Simulation summary

Zn and Hf co-doped wurtzite AlN (8.33% and 8.33% of cation sites, respectively) ((0001)-oriented film at +1% biaxial strain, single Al₄₀Zn₄Hf₄N₄₈ special quasirandom structure, monodomain) was studied in r2SCAN+rVV10 (remark: not checked against measurements), where its piezoelectric constant e33 equals 1.98 C/m², its piezoelectric constant e31 equals -0.60 C/m², its piezoelectric constant e15 equals -0.24 C/m² and its e31,f equals -1.37 C/m².
Within HSE06 on r2SCAN geometries, an O atom (bonded to 3 In and 1 Ga at 1.84 to 2.31 Å) in amorphous InGaZnO₄ quenched at 3 K/ps (pristine, quenched model 8) (remark: such values missed their lab check; a learned potential made the glass) is found to have a ¹⁷O quadrupolar coupling constant C_Q of 2.42 MHz.